Calculated properties

| Formula | Symmetry | Case | Method | Remark | Result |
|---|---|---|---|---|---|
| Sc6TaNbO2 | Fm-3m | - | DFT-LDA | - | D(E) averaged from about 0.2 eV below to about 0.2 eV above EF 1.100 states/eV per atom |
| NiGe (nickel monogermanide) | P2₁3 | - | rMGGAC | - | D(E) averaged from about 0.2 eV below to about 0.2 eV above EF 0.384 states/eV per atom |
| PtPdNi₂Si₂ | P3m1 | - | DFT (PBEsol) | - | D(E) averaged from about 0.2 eV below to about 0.2 eV above EF 0.413 states/eV per atom; direction-averaged Drude plasma frequency 5.375 eV; intraband plasma energy for polarisation parallel to the basal plane 5.460 eV; Drude plasma frequency for light polarized along c 5.201 eV; ρ0λ averaged over transport directions 11.03 10⁻¹⁶ Ω m²; basal-plane ρλ 11.24 10⁻¹⁶ Ω m² |
| CoPt4Ni | P4/mmm | +2.25% uniaxial strain along [100], other dimensions held | HSE06 hybrid DFT | - | D(E) averaged from about 0.2 eV below to about 0.2 eV above EF 0.352 states/eV per atom; spin polarization near the Fermi level -14.45 %; highest spin moment of any atom 2.469 μB; strain energy 8.649 meV/atom; axial stress under uniaxial loading (tensile positive) 8.203 GPa |
| Na₂TiCrS₄ | P2/m | at the lattice parameters of Na₂TiCrSe₄ | WC | doubtful | D(E) averaged from about 0.2 eV below to about 0.2 eV above EF 0.421 states/eV per atom |
| SnPb2CGe2 | I-4m2 | +1.8% shear strain between [001] and [110] | HSE06 hybrid DFT | - | D(E) averaged from about 0.2 eV below to about 0.2 eV above EF 0.175 states/eV per atom; strain energy 0.983 meV/atom; shear stress τ 0.687 GPa |
| TaMoCN | Imm2 | - | DFT-LDA | - | D(E) averaged from about 0.2 eV below to about 0.2 eV above EF 0.077 states/eV per atom |
| MoB3 | R-3m | +1.6% biaxial strain in the (0001) plane | r2SCAN meta-GGA | - | D(E) averaged from about 0.2 eV below to about 0.2 eV above EF 0.115 states/eV per atom; strain energy 8.770 meV/atom; avg. in-plane stress (+ = tension) 9.384 GPa |
| Ge₃Si₂C | I4̄m2 | at p = 10 GPa | DFT (PBEsol) | - | D(E) averaged from about 0.2 eV below to about 0.2 eV above EF 0.054 states/eV per atom |
| TiZrW₂N₄ | Amm2 | at the lattice parameters of TiNbW₂N₄ | HSE06 hybrid DFT | - | D(E) averaged from about 0.2 eV below to about 0.2 eV above EF 0.068 states/eV per atom |
| Ni₂S | Cmcm | - | r2SCAN+rVV10 | - | D(E) averaged from about 0.2 eV below to about 0.2 eV above EF 0.913 states/eV per atom |
| ZrTaNbSi6 | P2 | - | DFT (PBEsol) | - | D(E) averaged from about 0.2 eV below to about 0.2 eV above EF 0.221 states/eV per atom; Hill shear modulus 138.5 GPa; Young's modulus (Voigt–Reuss–Hill average) 328.7 GPa; polycrystalline Poisson's ratio ν (Hill average) 0.186; longitudinal wave speed cL in a polycrystal 7.375 km/s; speed of sound (shear waves, polycrystal) 4.580 km/s |